Calculated properties

When SF4 adsorbed at the bare (-111) face of monoclinic HfO2 (coverage 0.76 per nm², intact) is calculated with r2SCAN+rVV10 (remark: at best metastable, as a reacted form is lower in r2SCAN+rVV10), the shortest F(adsorbate)-Hf(surface) bond length is 2.16 Å and the maximum adsorption-induced S–F bond length change is 0.288 Å.